Relaxed structures from a DFT study of one impact of a neutral 15 eV Ar atom on bare amorphous InGaZnO4; incident along the normal, aimed at a point 0.1 Å from the middle of the widest gap between the top atoms, on a line that passes 1.13 Å from O 1.8 Å below the top and 1.83 Å from Zn 2.4 Å below the top

They can include metastable forms, forms that only their symmetry keeps from distorting, and reference structures, such as a clean host or a free molecule. Many lattices were held, and may come from another functional. Learned potentials proposed many of the starting structures, and made any amorphous part.

A slab after an impact (24 Ga, 12 H, 24 In, 102 O and 24 Zn atoms), relaxed in r2SCAN with the first 40 atoms held:
186
Lattice="-10.5111 10.7511 0 -11.1469 -10.7511 0 0 0 25.4" pbc="T T F"
H -11.991 -3.848 2
H -15.499 1.301 2.038
H -4.67 1.301 2.038
H -11.673 6.903 2
H -9.315 -2.311 2.737
O -14.952 1.677 2.732
O -4.123 1.677 2.732
H -8.998 8.44 2.737
O -11.886 -3.925 2.95
O -13.108 -1.143 3.05
O -2.279 -1.143 3.05
O -11.568 6.826 2.95
H -15.204 -5.466 3.134
H -14.886 5.285 3.134
O -19.463 -2.1 3.381
O -8.634 -2.1 3.381
H -18.679 -0.605 3.561
H -7.85 -0.605 3.561
Zn -7.43 -3.63 3.902
Zn -7.112 7.121 3.902
O -15.553 -5.804 3.963
O -8.546 -5.073 4.016
Zn -15.572 3.032 4.03
Zn -4.743 3.032 4.03
O -15.235 4.947 3.963
O -8.228 5.678 4.016
Zn -10.381 -4.617 4.088
Ga -12.483 -2.461 4.071
In -13.96 0.346 4.124
In -3.131 0.346 4.124
Zn -10.063 6.134 4.088
Ga -12.165 8.29 4.071
O -18.088 -0.099 4.162
O -7.259 -0.099 4.162
O -16.59 -3.034 4.442
O -5.761 -3.034 4.442
H -12.424 -5.707 5.396
O -11.475 -5.479 5.447
H -12.106 5.044 5.396
O -11.157 5.272 5.447
O -10.882 -2.859 4.98
Ga -6.311 -1.421 5.142
O -17.185 2.707 5.103
O -6.349 2.717 5.136
O -10.554 7.929 5.066
Ga -17.136 -1.424 5.212
O -9.426 -7.559 5.317
Zn -9.494 -1.603 5.252
O -4.795 -0.43 5.342
O -3.59 2.047 5.267
O -14.378 2.058 5.285
O -9.11 3.213 5.265
Zn -9.128 9.171 5.256
O -15.611 -0.447 5.443
In -19.056 1.38 5.432
In -8.206 1.412 5.381
O -13.233 7.602 5.438
O -13.545 -3.117 5.497
In -7.793 -6.266 5.627
In -7.454 4.498 5.616
In -14.91 6.29 5.64
In -15.257 -4.425 5.667
O -1.902 -0.296 5.825
O -9.846 0.192 5.809
O -12.736 -0.323 5.864
O -20.671 0.124 6.041
O -7.703 -2.087 6.226
O -18.526 -2.113 6.297
O -6.157 -5.306 6.594
In -5.221 1.422 6.594
In -16.026 1.463 6.619
O -13.578 4.91 6.639
O -5.841 5.477 6.647
Zn -13.873 -7.754 6.668
O -13.895 -5.785 6.661
O -12.071 -8.333 6.843
In -11.756 -3.689 6.789
In -3.448 -1.377 6.76
Ga -11.372 0.503 6.819
Zn -13.576 2.91 6.834
In -14.253 -1.376 6.9
Ga -0.646 0.583 6.911
In -10.266 3.851 6.907
In -11.391 7.085 6.856
In -10.56 -6.906 6.966
O -11.725 2.343 7.027
O -17.976 0.992 7.156
O -7.189 0.958 7.151
O -8.655 5.184 7.239
O -8.997 -5.503 7.294
Zn -6.74 -3.58 7.264
O -4.834 -2.984 7.353
Zn -17.542 -3.547 7.466
O -15.608 -2.999 7.463
O -10.586 -2.04 7.452
Zn -8.784 -1.858 7.955
O -4.404 0.007 8.005
O -4.326 2.806 7.954
O -15.265 2.87 8.016
Zn -19.591 -1.797 8.06
O -15.035 0.156 8.071
O -12.829 8.224 8.1
O -10.219 8.317 8.114
O -11.57 -5.251 8.2
O -11.246 5.476 8.21
O -13.085 -2.492 8.348
Zn -16.091 4.615 8.377
Zn -5.147 4.554 8.358
Ga -13.004 5.001 8.435
O -9.693 -8.331 8.497
Ga -13.301 -5.808 8.474
O -9.273 2.528 8.488
O -11.384 0.184 8.705
O -1.031 0.158 8.698
Ga -18.737 1.281 8.831
Ga -7.881 1.324 8.839
O -7.703 -3.242 8.88
O -7.554 7.279 9.01
Ga -3.898 -3.208 9.061
Ga -11.476 -1.732 9.088
Ga -14.731 -3.268 9.232
O -14.51 5.706 9.24
Ga -11.485 9.111 9.24
O -14.814 -5.116 9.264
O -19.023 -0.494 9.332
In -8.45 5.341 9.287
In -9.018 -4.947 9.352
O -8.228 -0.536 9.404
O -12.717 3.427 9.353
O -12.959 -7.293 9.509
In -4.282 1.252 9.588
In -11.016 2.163 9.64
O -7.091 -6.028 9.665
Zn -6.755 -1.753 9.73
In -15.326 1.246 9.748
O -6.573 4.482 9.675
O -10.275 -3.178 9.874
O -6.407 1.592 9.908
O -17.356 1.774 9.978
In -11.037 -8.108 10.064
O -5.062 -2.229 10.233
O -16.068 -2.372 10.279
Zn -17.981 -2.295 10.401
O -12.975 7.954 10.486
Zn -9.651 -0.363 10.707
O -13.528 -3.096 10.864
Ga -6.146 3.178 10.921
Ga -17.059 3.429 10.876
O -9.619 4.609 10.871
O -10.227 -6.211 11.001
O -9.486 1.467 11.038
O -4.304 2.829 11.014
O -15.175 3.008 10.951
O -10.763 9.586 10.988
O -11.37 -1.113 11.063
Zn -19.98 -0.286 11.065
O -3.358 0.039 11.095
Ga -13.417 3.474 11.095
Ga -13.738 -7.407 11.237
O -9.66 -9.187 11.287
O -14.528 -0.124 11.301
Zn -1.444 0.312 11.266
Zn -11.334 -3.091 11.393
Ga -3.772 -1.681 11.472
Zn -12.678 0.227 11.483
O -12.273 2.045 11.464
O -12.414 -8.624 11.674
Ga -14.91 -1.89 11.655
O -19.257 -1.94 11.789
O -12.738 5.024 11.89
Zn -9.775 8.076 11.979
Ga -12.868 6.912 12.073
O -13.319 -5.955 12.287
In -8.9 2.991 12.31
Ga -10.847 5.02 12.279
Ga -13.653 -4.117 12.495
O -6.942 3.2 12.512
O -17.717 3.502 12.535
O -11.032 6.861 12.527
In -9.137 -7.622 12.56
Ga -11.389 -5.821 12.586
O -11.781 -4.023 12.93
O -3.541 -2.752 12.92
O -14.857 -2.935 13.157
O -10.28 3.843 13.494
O -10.567 -6.887 13.75
